formula  space group  case  method  result
Si₂Se  P2₁/m  -  r2SCAN+rVV10  cell parameter a 3.906 Å; unit-cell edge length b 3.605 Å; unit-cell parameter c 9.922 Å; crystallographic density D_x 3.277 g/cc; average nearest-neighbor distance ⟨d_NN⟩ 2.316 Å; average bond length from Se to its 2 closest atoms 2.320 Å
Ga  -  (010) film, about 12 Å thick  GGA-PBEsol  cell parameter a 2.778 Å; unit-cell edge length b 3.246 Å; average nearest-neighbor distance ⟨d_NN⟩ 2.728 Å; vertical distance between the top and bottom atoms 10.21 Å